First-principles data

## amorphous HfO2 with 6.7 OH/nm², reaction O-H* + Hf(OtBu)4 → O-Hf(OtBu)3* + tBuOH (Hf(OtBu)4 = tetrakis(tert-butoxo)hafnium) at a full inhibitor layer of (dimethylamino)trimethylsilane (bound by SiMe3(NMe2) + H* → SiC3H9* + C2H7N; 2.5 per nm²), in-plane cell area 1.19 nm², pressure of the gas 10 Pa
transition-state theory on HSE06-D3(BJ)//r2SCAN+rVV10 results
remark: not checked against measurements; a surface atom is drawn up, over an unknown barrier; crowded by its periodic images; from a constrained structure, not a true saddle; one patch of a glass that a learned potential made; the top may be a constrained point on the way into the layer; with estimated vibrations
common logarithm of the net per-site reaction rate in s⁻¹ at 150 °C, competition from other reactions ignored: -13.4
common logarithm of the net per-site reaction rate in s⁻¹ at 250 °C, competition from other reactions ignored: -12.4
common logarithm of the net per-site reaction rate in s⁻¹ at 350 °C, competition from other reactions ignored: -11.7

## bare W(110), reaction HfCp(NMe2)3 → Hf(C5H5)(NMe2)2* + NMe2* (HfCp(NMe2)3 = (cyclopentadienyl)tris(dimethylamido)hafnium) at a full inhibitor layer of methanesulfonic acid (bound by MeSO3H → CH3SO3* + ½ H2; 6.1 per nm²), less one molecule per cell,, 1.48 nm² cell, gas at 10 Pa
transition-state theory on rev-vdW-DF2//r2SCAN+rVV10 results
remark: not checked against measurements; a lower path may exist; from a constrained structure, not a true saddle; the final products' energy is unknown; the inhibitors move aside, over an unknown barrier; with estimated vibrations
common logarithm of the net per-site reaction rate in s⁻¹ at 150 °C, competition from other reactions ignored: -73.2
common logarithm of the net per-site reaction rate in s⁻¹ at 250 °C, competition from other reactions ignored: -60.6
common logarithm of the net per-site reaction rate in s⁻¹ at 350 °C, competition from other reactions ignored: -52.0